- zirconium gallium silicide ZrGaSi2 (I4/mmm): r2SCAN meta-GGA density ρ 5.28 g/cc, formation energy ΔEcp relative to the most competing phases 235 meV atom⁻¹, E_coh 4.73 eV atom⁻¹, DOS at the Fermi level 0.46 per eV per atom
- MgGa2GeO6 (R3): r2SCAN meta-GGA density ρ 5.74 g/cc, formation energy ΔEcp relative to the most competing phases 34 meV atom⁻¹, E_coh 5.02 eV atom⁻¹
- strontium tin selenide SrSn2Se5 (C2/m): r2SCAN meta-GGA density ρ 5.15 g/cc, formation energy ΔEcp relative to the most competing phases 39 meV atom⁻¹, E_coh 3.49 eV atom⁻¹
- In2Tc2O7 (Fd-3m): r2SCAN meta-GGA density ρ 7.01 g/cc, formation energy ΔEcp relative to the most competing phases 43 meV atom⁻¹, E_coh 5.09 eV atom⁻¹
- iron tantalum oxide Fe3TaO7 (C2/m): r2SCAN+U+rVV10 density ρ 5.26 g/cc
- Ti5MoC2N4 (R3m): r2SCAN meta-GGA density ρ 5.90 g/cc, formation energy ΔEcp relative to the most competing phases 27 meV atom⁻¹, E_coh 6.77 eV atom⁻¹, DOS at the Fermi level 0.30 per eV per atom
- Si3N4 (I-42m): r2SCAN+rVV10 density ρ 3.31 g/cc, E_coh 5.97 eV atom⁻¹; vs measured: Si3N4 (P63/m): density 3.2 g/cm³ (ceramic, hot-pressed, >95% Si3N4); Si3N4 (hexagonal): cohesive energy 5.93 eV per atom (atomization energy from thermochemical data at 298 K)
- ZnGeO2 (Pca21): r2SCAN meta-GGA density ρ 4.95 g/cc, formation energy ΔEcp relative to the most competing phases 49 meV atom⁻¹, E_coh 4.24 eV atom⁻¹
- potassium tin telluride K2SnTe3 (C2/m): r2SCAN meta-GGA density ρ 3.55 g/cc, formation energy ΔEcp relative to the most competing phases 96 meV atom⁻¹, E_coh 2.71 eV atom⁻¹
- gallium sulfide GaS2 (Ima2): r2SCAN+rVV10 density ρ 3.28 g/cc, formation energy ΔEcp relative to the most competing phases 28 meV atom⁻¹, E_coh 3.71 eV atom⁻¹
- manganese nickel beryllium silicide Mn3Ni14Be8Si3 (P4/nmm): r2SCAN meta-GGA density ρ 6.87 g/cc, DOS at the Fermi level 0.41 per eV per atom
- LaSi3As5 (R3m): r2SCAN+rVV10 density ρ 4.76 g/cc, formation energy ΔEcp relative to the most competing phases 259 meV atom⁻¹, E_coh 4.01 eV atom⁻¹, DOS at the Fermi level 0.06 per eV per atom
- Ta3CN (P3m1): r2SCAN meta-GGA density ρ 15.03 g/cc, E_coh 8.09 eV atom⁻¹, DOS at the Fermi level 0.139 per eV per atom
- aluminum chromium sulfide Al2CrS4 (Fd-3m): r2SCAN meta-GGA density ρ 3.03 g/cc, formation energy ΔEcp relative to the most competing phases 76 meV atom⁻¹, E_coh 4.29 eV atom⁻¹, DOS at the Fermi level 0.44 per eV per atom; vs measured: density 3.18 g/cm³ (spinel, X-ray density)
- nickel iron oxide Ni4FeO5 (I4/m): r2SCAN+U density ρ 6.58 g/cc, formation energy ΔEcp relative to the most competing phases 33 meV atom⁻¹
- CoRhGe (Cmcm): r2SCAN meta-GGA density ρ 9.92 g/cc, formation energy ΔEcp relative to the most competing phases 112 meV atom⁻¹, E_coh 4.94 eV atom⁻¹, DOS at the Fermi level 0.56 per eV per atom